Simulation summary

amorphous phase of SnO$_2$, reaction Sn-O + H2O → Sn-OH + H-O of one molecule with one Sn-O bond, at one 2.22 Å bond picked as typical, with the attacked Sn bonded to 7 O, and the leaving O to 3 Sn at angles of 113° and 139° to the bond, in the product by r2SCAN+rVV10 (remark: a learned potential made the glass; other bonds change too; the attacked bond doesn't fully break) => distance between the attacked Sn and the leaving O 2.24 Å, Sn–O distance (attacked atom to the molecule's O) 2.35 Å, O(molecule)–H(transferred) distance 3.34 Å, distance of the transferred hydrogen atom from the leaving oxygen atom 0.98 Å
amorphous phase of ZnSnO$_3$, reaction Sn-O + NH3 → Sn-NH2 + H-O of one molecule with one Sn-O bond, at one 2.04 Å bond picked as typical, with the attacked Sn bonded to 6 O, and the leaving O to 2 Sn and 1 Zn at angles of 127° and 128° to the bond, with the molecule beside it, before it reacts by r2SCAN+rVV10 (remark: a learned potential made the glass; other bonds change too) => distance between the attacked Sn and the leaving O 2.03 Å, Sn–N distance (attacked atom to the molecule's N) 3.20 Å, N(molecule)–H(transferred) distance 1.02 Å, distance of the transferred hydrogen atom from the leaving oxygen atom 1.99 Å